Q: What does MACE-MPA-0 (machine-learned potential) give for RhSn2 (Fm-3m)?
A: The bulk elastic modulus is 86 GPa.

Q: What does PET-MAD-S 1.6 (machine-learned potential) give for monoclinic Nb2WGe2Si4 (#12)?
A: The bulk elastic modulus is 160 GPa.